First-principles data

Q: What does r²SCAN give for Cu12Sn2SiGe (Fmm2)?
A: The density of electronic states g(E) within roughly 0.4 eV on either side of the Fermi level is 0.248 states/eV per atom.

Q: What does GGA-PBE give for CoPb4Y2Zn4 (Pmm2)?
A: The density of electronic states g(E) within roughly 0.4 eV on either side of the Fermi level is 0.502 states/eV per atom.

Task: estimate the GGA-PBEsol result for Bi7Pt4Sb (R3) (+1.6% (0001) biaxial strain).
Answer: density of electronic states g(E) within roughly 0.4 eV on either side of the Fermi level 0.353 states/eV per atom, energy relative to the unstrained structure 4.099 meV per atom and half-trace of the in-plane stress tensor (compression negative) 1.616 GPa

Task: estimate the LDA result for S4Se4Sn3Ti (C2/m) (+2% (010) biaxial strain).
Answer: density of electronic states g(E) within roughly 0.4 eV on either side of the Fermi level 0.334 states/eV per atom, energy relative to the unstrained structure 4.148 meV per atom and half-trace of the in-plane stress tensor (compression negative) 1.359 GPa

Q: What does r²SCAN give for Cu7In4Pd (P-3m1) (+0.5% [11-20] uniaxial strain)?
A: The density of electronic states g(E) within roughly 0.4 eV on either side of the Fermi level is 0.219 states/eV per atom.

Task: estimate the r²SCAN result for ordered Zr0.25Ti0.75Si2 (Amm2).
Answer: density of electronic states g(E) within roughly 0.4 eV on either side of the Fermi level 0.264 states/eV per atom

Task: estimate the GGA-PBE result for Cd5Pd5Sr2 (P-6m2).
Answer: density of electronic states g(E) within roughly 0.4 eV on either side of the Fermi level 0.413 states/eV per atom

Task: estimate the GGA-PBE result for Ge3HfSrZn6 (P-6) (+1.6% (0001) biaxial strain).
Answer: density of electronic states g(E) within roughly 0.4 eV on either side of the Fermi level 0.257 states/eV per atom

Task: estimate the revPBE+SOC result for C2MoTa (C2/m) (remark: doubtful).
Answer: density of electronic states g(E) within roughly 0.4 eV on either side of the Fermi level 0.441 states/eV per atom

Q: What does TPSS give for Hf2Ni2Si3Ta (Cm) (-0.8% (001) biaxial strain)?
A: The density of electronic states g(E) within roughly 0.4 eV on either side of the Fermi level is 0.428 states/eV per atom.

Q: What does r²SCAN give for GePdPt7Si7 (Pm)?
A: The density of electronic states g(E) within roughly 0.4 eV on either side of the Fermi level is 0.256 states/eV per atom.

Task: estimate the LDA result for S8VW3 (Pmm2).
Answer: density of electronic states g(E) within roughly 0.4 eV on either side of the Fermi level 0.234 states/eV per atom